CaNi2P4(010) slab (Fddd, no. 70), 4.6 Å slab | r²SCAN | surface energy 1.03 J m⁻²
Au2Ag12In5(110) slab (C2/m, no. 12), 13.3 Å slab | PBEsol | surface energy 0.88 J m⁻²
Sc5CoAg4(101) slab (P4/mmm, no. 123), 9.6 Å slab | HSE06 (remark: doubtful: it includes the strain energy of another functional's geometry) | surface energy 1.53 J m⁻²
TaGa2Al (I4/mmm), (100) surface, 15.2 Å film | HSE06 (remark: doubtful: it includes the strain energy of another functional's geometry) | surface energy 1.77 J m⁻²
In4GaAsSb4(100) slab (I-4m2, no. 119), 9.0 Å slab | BEEF-vdW (remark: doubtful: it includes the strain energy of another functional's geometry) | surface energy 0.40 J m⁻²
LiLa2SbO6 (P21/c), (010) surface, 5.7 Å film | MACE-MPA-0 (machine-learned potential) | surface energy 1.05 J m⁻²
Ta5Cu4Ge4(101) slab (I4/m, no. 87), 3.4 Å slab | r²SCAN | surface energy 2.25 J m⁻²
Pb3Sn2Se2Te3 (C2/m), (100) surface, 6.4 Å film | SCAN+rVV10 (remark: doubtful: it includes the strain energy of another functional's geometry) | surface energy 0.51 J m⁻²